r2SCAN meta-GGA gives potassium yttrium pyrophosphate (KYP2O7) in Cmcm a D_calc of 3.10 g/cm^3, a formation energy with respect to competing phases of 14 meV per atom and an E_coh of 5.78 eV/atom.
HSE06 hybrid DFT predicts that Zn2GaPN4 in Pmn21 has a theoretical minimum direct energy gap of 3.69 eV and a theoretical band gap with SOC of 3.69 eV.
HSE06 hybrid DFT predicts that wurtzite-derived WZn3N4 has a magnetic moment of 0.00 μB/atom.
r2SCAN meta-GGA gives a (10-10)-oriented surface of ReZrSi in P-62m an E_vac − E_F of 3.99 eV.
r2SCAN meta-GGA gives Sc2Te in P4/nmm a D_calc of 5.28 g/cm^3, an E_coh of 4.33 eV/atom and a density of states at the Fermi level of 0.537 per eV per atom.
r2SCAN meta-GGA predicts that a (1 1 1)-oriented surface of Ir7Rh in Fm-3m has an E_surf of 2.52 J m⁻².
HSE06 hybrid DFT predicts that CdSb2S4 in C2/m has a theoretical minimum direct energy gap of 2.10 eV.
r2SCAN+rVV10 predicts that La3Si2O in P-1 has a largest atomic magnetic moment of 0.03 μB, a J_s of 0.03 T and a spin polarization ratio at the Fermi energy (absolute value) of 33 %.
r2SCAN meta-GGA gives Ba16BiAl31O64 in P1 a ΔH_f of -3.27 eV/atom.
DFT (PBEsol) predicts that BaSrZrNbO6 in F-43m has a magnetic moment of 0.00 μB/atom.
HSE06 hybrid DFT gives calcium metagermanate wollastonite in P-1 a theoretical minimum direct energy gap of 5.55 eV.
HSE06+D3 predicts that Ga4CdAs4S in R3m has a cell volume per atom of 22.5 Å³ per atom.